Calculations on Al$_{\mathrm{Zn}}$ (site 4 of 4) in MgCdZn$_4$O$_6$ (space group P1, triclinic) (1 in every 8 substituted) with DFT-r2SCAN yield an energy of substitution of -2.64 eV. With PBE+D3(BJ), we obtain for Ga$_{\mathrm{Zn}}$ (site 1 of 3) in Cd$_3$Zn$_3$S$_5$Te (space group P3m1, trigonal) (1 in every 9 substituted) (remark: doubtful: it includes the strain energy of another functional's geometry) an energy of substitution of 1.14 eV.